First-principles data

compound & symmetry & method & volume per atom [Å3/atom] \\
\hline
ZnCuTi$_{4}$ & P4/mmm & r2SCAN meta-GGA & 15.6 \\
CaLa2Rh4Sb3 & P-4m2 & r2SCAN meta-GGA & 22.1 \\